DFT results

When Sb substituted for one Ti atom 4.2 Å below the TiN(100) surface is calculated with r2SCAN+rVV10 on rescaled rev-vdW-DF2 geometries (remark: the same calculation in rev-vdW-DF2 missed its lab check on pure metals), the substitutional impurity formation energy (μ_Sb set by gaseous SbH3 minus 3/2 H2, μ_Ti by bulk solid Ti) is 7.17 eV.

We ran BEEF-vdW on rescaled rev-vdW-DF2 geometries on the Ga_Si defect 0.7 Å beneath the Si/Ti-terminated (210) surface of TiSi (setting with a > c > b) (remark: the same calculation in rev-vdW-DF2 missed its lab check on pure metals) and found that its substitutional impurity formation energy (μ_Ga set by gaseous GaH3 minus 3/2 H2, μ_Si by bulk solid Si) is -0.70 eV and its E_segr from a like site at 5.0 Å depth to this site (negative if exothermic) is -0.06 eV.

When Si/Ti-terminated C54-TiSi2(131) with one Si atom 0.5 Å below the surface replaced by Sb (crystal axes a, b, c in order of increasing length) is calculated with r2SCAN+rVV10 on rescaled rev-vdW-DF2 geometries (remark: the same calculation in rev-vdW-DF2 missed its lab check on pure metals), the substitutional impurity formation energy (μ_Sb set by gaseous SbH3 minus 3/2 H2, μ_Si by bulk solid Si) is -1.30 eV and the E_segr from a like site at 4.6 Å depth to this site (negative if exothermic) is -1.00 eV.

We ran RPBE on rescaled rev-vdW-DF2 geometries on hydrogen substituted for one silicon atom 2.6 Å beneath the silicon-terminated (011) surface of RhSi with the MnP-type structure (indexed with b < a < c) (remark: the same calculation in rev-vdW-DF2 missed its lab check on pure metals) and found that its substitution energy E_sub, H on Si site, μ_H = ½ μ(H2, gas), μ_Si = μ(bulk Si) is 2.54 eV and its E_segr from a like site at 4.2 Å depth to this site (negative if exothermic) is -0.02 eV.